Simulation summary

We ran rev-vdW-DF2 on ordered W0.5Mo0.5O3 (#11) ((001)-plane biaxial strain: +1.5%) and found that its energy relative to the unstrained structure is 4.837 meV/atom and its ⟨σ_∥⟩ (tension positive) is 4.069 GPa.
We ran DFT (PBE) on lanthanum gallium oxide (#74) (uniaxial strain ∥ [001]: +1.5%, transverse dimensions constant) and found that its energy relative to the unstrained structure is 2.383 meV/atom and its axial stress under uniaxial loading (tensile positive) is 4.504 GPa.
When NiCoHfSi2 (#119) ((001)-plane biaxial strain: -2.4%) is calculated with PET-OMat-S (machine-learned potential), the energy relative to the unstrained structure is 11.94 meV/atom and the ⟨σ_∥⟩ (tension positive) is -6.207 GPa.
We ran optB88-vdW on SnTiBa2O6 (#123) ((001)-plane biaxial strain: +0.8%) and found that its energy relative to the unstrained structure is 1.510 meV/atom and its ⟨σ_∥⟩ (tension positive) is 2.432 GPa.
When ordered GaTe0.5Se0.5 (#160) ((0001)-plane biaxial strain: +1%) is calculated with DFT (LDA), the energy relative to the unstrained structure is 1.496 meV/atom and the ⟨σ_∥⟩ (tension positive) is 0.900 GPa.
When ordered In0.75Ga0.25P (#8) ((100)-plane biaxial strain: -1%) is calculated with PET-MAD-S 1.6 (machine-learned potential), the energy relative to the unstrained structure is 2.229 meV/atom and the ⟨σ_∥⟩ (tension positive) is -1.516 GPa.
When C15 V2Zr ((001)-plane biaxial strain: -2.4%) is calculated with PET-OMAD-S (machine-learned potential), the energy relative to the unstrained structure is 1.444 meV/atom and the ⟨σ_∥⟩ (tension positive) is -1.326 GPa.
When Ba2ZrTiO6 (P4/mmm) (+0.5% uniaxial strain along [001]) is calculated with DFT (PBEsol), the energy relative to the unstrained structure is 0.243 meV/atom and the axial stress under uniaxial loading (tensile positive) is 1.355 GPa.
When Cu2ZnSnSSe3 (Cm) (+1% biaxial strain in the (001) plane) is calculated with DFT (PBEsol), the energy relative to the unstrained structure is 0.900 meV/atom and the ⟨σ_∥⟩ (tension positive) is 0.711 GPa.
When nickel (#225) ((111)-plane biaxial strain: -1%) is calculated with MACE-MPA-0 (machine-learned potential), the energy relative to the unstrained structure is 3.144 meV/atom and the ⟨σ_∥⟩ (tension positive) is -4.722 GPa.
When ordered Si0.375Ge0.625 (#6) ((010)-plane biaxial strain: +1%) is calculated with Tersoff (force field), the energy relative to the unstrained structure is 2.429 meV/atom and the ⟨σ_∥⟩ (tension positive) is 1.775 GPa.
When Al2Ru (#139) (uniaxial strain ∥ [100]: +1%) is calculated with DFT (PBE), the energy relative to the unstrained structure is 0.966 meV/atom and the axial stress under uniaxial loading (tensile positive) is 2.249 GPa.